First-principles data

According to HSEsol, Cd11Zn4InNTe15 (space group Cm) (nonmagnetic calculation) has a calculated electronic band gap of 1.2 eV.
According to DFT-r2SCAN, the (110) surface of Ni2BeAl (space group Fm-3m) (no spin) has a work function of 5.0 eV.
According to G0W0 from r2SCAN (with r2SCAN's spin-orbit coupling added), ScIn3O6 (space group R3) has a calculated minimum direct band gap (G0W0+SOC) of 4.15 eV and a calculated energy difference between the lowest direct and fundamental quasiparticle gaps (G₀W₀ including spin–orbit coupling) of 0.12 eV.
At the DFT-r2SCAN level, Re2Al (space group I4/mmm) shows a bulk modulus of 275 GPa.
According to DFT-r2SCAN, a (1 3 -1)-oriented surface of Y4Pt9Al24 (space group C2/m) has a surface energy of 1.6 J m⁻².
At the DFT-PBEsol level, BaHfZrOs3PtAl2 (space group Pmmn) shows a V/N of 19 Å^3/atom.
At the DFT-r2SCAN level, a (2 0 1)-oriented surface of NaRh2Au2In7 (space group Cmm2) shows a r2SCAN-calculated energy of nondissociative adsorption of CO2 of -0.58 eV.
According to DFT-r2SCAN, Hf2Os3Si (space group P6_3/mmc) (element: Si) has a γ (most stable face and termination) of 2.34 J m⁻², a work function ϕ of the energetically favoured termination of the easiest-to-form crystal face of 4.09 eV and an exposed Si fraction on the most stable surface (top view) of 33 %.
According to DFT-r2SCAN, a (20-25)-oriented surface of Sr2Pt6Si (space group R-3m) has a work function of 4.1 eV.
At the DFT-r2SCAN level, a (0 0 1)-oriented surface of TiB (space group Pnma) shows a work function of 3.5 eV.
According to DFT-PBEsol, a (1 1 1)-oriented surface of Al5Mo7N14 (space group Cmcm) has a surface energy of 2.8 J m⁻².
At the DFT-r2SCAN level, HfHgAl (space group P2/m) shows a magnetization M of 0.0 μ_B/atom.
According to DFT-r2SCAN, Cu3Ti4Te8 (space group P-3m1) has a modulus of elasticity in shear of 29 GPa and a Young's modulus E of 75 GPa.
At the DFT-r2SCAN level, NaLi5Ga7AlSb2Te12 (space group P1) shows a density of 4.65 g/cm³, an energy relative to competing phases of 28 meV atom⁻¹ and an E_coh per atom of 2.97 eV per atom.
According to DFT-PBEsol, Sc2Te3 (space group P2_1/m) has a bulk modulus of 32 GPa.
At the DFT-r2SCAN level, Zr5RuSb3 (space group P6_3/mcm) shows a density of 7.98 g/cm³, an energy relative to competing phases of 82 meV atom⁻¹, an E_coh per atom of 5.43 eV per atom and a density of states at the Fermi level of 0.94 per eV per atom.
According to DFT-r2SCAN, a (10-16)-oriented surface of WSi2N4 (space group P-6m2) (remark: may be polar) has a surface energy of 3.7 J m⁻².
According to DFT-r2SCAN, SrNiSi (space group P2_13) has a density of 4.67 g/cm³, an energy relative to competing phases of -15 meV atom⁻¹, an E_coh per atom of 4.25 eV per atom and a density of states at the Fermi level of 0.20 per eV per atom.
At the RPBE level, a (1 0 0)-oriented surface of BaAl4S7 (space group Pmn2_1) (remark: relaxed again to a volume 10% larger than its try's) shows a N adsorption energy (RPBE) of 1.87 eV.
According to DFT-r2SCAN, a (1 1 -2)-oriented surface of Co2Rh (space group C2/m) has a surface energy of 2.3 J m⁻².
According to a learned potential (on structures that it relaxed and DFT didn't), MgSc6C2O6 (space group Fm-3m) (ion: Cu, by: interstitial, directions: 1) has a lowest barrier to long-range interstitial Cu migration from a machine-learned interatomic potential of 4.92 eV.
At the DFT-r2SCAN level, BaTi3O7 (space group P-1) shows a heat of formation of -3.3 eV per atom.
At the DFT-r2SCAN level, BaMn3Co8Sn3Sb2 (space group P4/mmm) shows a density of 8.23 g/cm³, an energy relative to competing phases of 67 meV atom⁻¹, an E_coh per atom of 3.98 eV per atom and a density of states at the Fermi level of 0.47 per eV per atom.
At the DFT-r2SCAN level, ScMnCo (space group P4_122) shows a largest atom-resolved magnetic moment of 3.22 μB, a spontaneous magnetization of 0.95 T, an unsigned degree of spin polarisation at E_F of 47 % and an energy gain of the FM state over the most stable alternative spin configuration of 74 meV per magnetic atom.
At the DFT-r2SCAN level, TiAl2Si (space group P4_2/mmc) shows a bulk modulus of 128 GPa.
According to DFT-r2SCAN, the (0001) surface of Ni5Pt3 (space group R-3m) has a work function of 5.3 eV.
According to r2SCAN+U, Cu2WO4 (space group I4_1/amd) has a magnetization M of 0.0 μ_B/atom.
According to DFT-HSE06, MgIn10Se10S6 (space group P2/m) has a calculated E_g (direct) of 0.70 eV.
According to DFT-r2SCAN, a (0 1 0)-oriented surface of Y2CdGa3Ge (space group Cmmm) has a work function of 3.1 eV.
At the r2SCAN+U+rVV10 level, Cs2Y2Ti3O10 (space group P2_1/c) shows a modulus of elasticity in shear of 49 GPa and a Young's modulus E of 123 GPa.
According to DFT-r2SCAN, Ag8Ru8O27 (space group P-4m2) has a modulus of elasticity in shear of 75 GPa and a Young's modulus E of 192 GPa.
At the DFT-r2SCAN level, a (1 0 0)-oriented surface of NiCrO2 (space group P2_1/m) shows a surface energy of 1.1 J m⁻².